Simulation summary

Task: estimate the hybrid DFT (HSE06) result for TlSbO3 (P-31c).
Answer: calculated VBM–CBM gap 3.51 eV